Calculated properties

At the r²SCAN+rVV10 level, a C atom (bonded to H, C and N, and to Co of the surface; one of 2 alike) of intact adsorbed pyrrole on bare (0001)-oriented cobalt surface (areal coverage of 1.19 per square nanometer) shows a C-H bond distance of 1.08 angstrom, a carbon–carbon bond length of 1.43 angstrom, a C-N bond distance of 1.44 angstrom, a length of the C-Co bond to the substrate of 2.08 angstrom and a vertical position with respect to the top non-H surface atom prior to adsorption of 2.0 angstrom.